crystal  symmetry  functional  theoretical energy gap [eV]  experimental value
Sb$_{2}$Te$_{2}$S  R$\bar{3}$m, no. 166  DFT-HSE06  0.5  -
TlCuF$_{6}$  Fm$\bar{3}$m, no. 225  DFT-HSE06  2.3  -
Nb$_{2}$Fe$_{3}$Co  R$\bar{3}$m, no. 166  DFT-r2SCAN  0.0  -
VSeS  P6$_{3}$mc, no. 186  DFT-HSE06  0.6  -
FeSc$_{2}$AlO$_{6}$  P$\bar{6}$m2, no. 187  DFT-HSE06  3.2  -
CuMg2NiO4  I4/mcm  r2SCAN+U  0.3  -
Cs2MnVSe4  P4222  r2SCAN+rVV10  0.3  -
CrVO4-type AlPO$_{4}$  -  DFT-HSE06  7.3  AlPO4 (phase not stated): optical gap = 8.1 eV